Computed values

| crystal | symmetry | case | method | V/N [Å³ per atom] |
|---|---|---|---|---|
| Zr2MoPd | P4/mmm | - | rev-vdW-DF2 | 18.3 |
| Cd2BeSe3 | Cc | - | DFT-PBEsol | 23.6 |
| AlScCu2O4 | R-3m | m/n superlattice, m = 1, n = 1 | DFT (r2SCAN) | 11.4 |
| Hf4CN3 | Amm2 | - | DFT (r2SCAN) | 12.2 |
| Ga3InP4 | P3m1 | - | GFN1-xTB (tight binding) | 23.2 |
| Zr2TiGa | P4/mmm | - | DFT (r2SCAN) | 19.1 |
| Cu3SbTe4 | I-42m | - | vdW-DF3-opt1 | 27.7 |
| HfCoNiSi2 | I-4m2 | - | vdW-DF-C09 | 13.3 |
| Na2BrCl | Cmmm | - | hybrid DFT (HSE06) | 34.2 |
| SnAl7Pt4 | P-43m | - | DFT (r2SCAN) | 17.7 |
| RbIrTe2 | P63/mmc | - | vdW-DF3-opt2 | 29.4 |
| Cu3Ir2Mo3 | Amm2 | - | PET-MAD-S 1.6 (machine-learned potential) | 14.0 |
| Pt2YCa | P4/mmm | - | OFR2 | 20.7 |
| Pb2MgS3 | Immm | - | BLYP | 25.9 |
| Pt2AuCu3 | P4/mmm | - | DFT (LDA) | 13.1 |
| NaZnAsO4 | I-4 | - | DFT (r2SCAN) | 14.8 |